H-terminated Si(111) (one H per surface Si atom), etch step (*Si)3Si(OH) + HF(g) → (*Si)2SiF(OH) + *SiH (HF breaking the Si-Si back bond), in-plane cell area of 1.15 nm² / HSE06-D3(BJ)//r²SCAN+rVV10 (remark: r2SCAN+rVV10 missed its lab check on barriers) / activation energy from the adsorbed state: 2.09 eV / energy of the transition state with respect to the infinitely separated reactants: 1.67 eV / reverse barrier height: 2.02 eV
low-quartz SiO2 (0001) surface capped with F at 9.7 atoms per nm², etch step (*O)SiF3 + HF(g) → *OH + SiF4(g) (HF breaking the last Si-O back bond; once the site has reacted with 1 HF), in-plane cell area of 1.44 nm² / r²SCAN+rVV10 (remark: this method missed its lab check on barriers) / activation energy from the adsorbed state: 1.08 eV / energy of the transition state with respect to the infinitely separated reactants: 0.76 eV / reverse barrier height measured from the adsorbed product state: 1.32 eV